First-principles data

According to DFT (r2SCAN), the PdSi/InAs(001) interface has an interface energy of 0.637 J/m².
At the DFT (r2SCAN) level, CaCdHf₂O₆ [R-3, rhombohedral] shows a density of 7.55 g/cm³, an energy above competing phases of 25 meV/atom and a cohesive energy of 6.49 eV/atom.
At the r²SCAN+rVV10 with HSE06 band edges level, MgBr₂(0001) on Mg₃Sb₂(0001) shows a valence offset (film less substrate) of -4.62 eV and a conduction offset (film less substrate) of 0.318 eV.
At the r²SCAN+rVV10 level, I-42d MgGeP2(110) on Pm-3m SrTiO3(110) shows a work of separation of 1.27 J/m², a shortest distance across of 1.90 Å and an interface dipole of 1.53 eV.